Calculated properties

Fe4TiSi3 [P4/mmm], V_Si[0] (site 3 of 3), 32-atom cell | PBEsol+DMFT | largest lasting moment of a d shell in the paramagnet 0.219 μB | largest instantaneous moment of a d shell 1.641 μB
ZnSnSiO5 [Amm2] | DD-RSH-CAM | computed widest gap near the Fermi level 4.960 eV | computed gap between filled and empty levels 4.960 eV
Ba2Al [I4/mmm] | DFT-PBEsol | density of states within about 0.4 eV of the Fermi level 0.867 states/eV per atom
MnPd6Al [P4/mmm], V_Pd[0] (next to 4 Mn and 8 Pd), 32-atom cell | DFT-r2SCAN | density of states within about 0.4 eV of the Fermi level 0.726 states/eV per atom | spin polarisation near the Fermi level -4.11 % | net spin moment of the cell 18.4 μB | largest spin moment on one atom 4.253 μB
HfSnS4 [C2/c] | rVV10 | energy of formation -1.04 eV/atom
TiRhZn [Cmcm] | PET-OMat-S (machine-learned potential) | energy of formation -0.57 eV/atom
SrPbSe2 [P4/mmm], (1 1 0) slab, 15.4 Å film | DFT-HSE06 | computed band gap 1.43 eV
Sr2ZrPbO6 [R3] | DFT-PBEsol | static permittivity 37.5